Calculated properties

A native selenium interstitial (Se(i)) in S2 Sc2 Se1 in Immm was studied in r²SCAN with HSE06 band edges (remark: further charges may be stable), where its zero-phonon transition energy for electron capture by the q = +3 defect equals 1.84 eV, its lattice reorganization energy λ (e⁻ capture, initial q = +3) equals 0.40 eV, its average vibrational quantum for electron capture by a centre of charge +3 equals 29 meV, its HR factor S, lower limit (e⁻ capture, charge state +3) equals 13.9, its classical electron capture barrier ΔE_b (initial charge +3) equals 1.29 eV and its PL band maximum ħω_max for radiative capture of a CBM electron in charge state +3 equals 1.44 eV.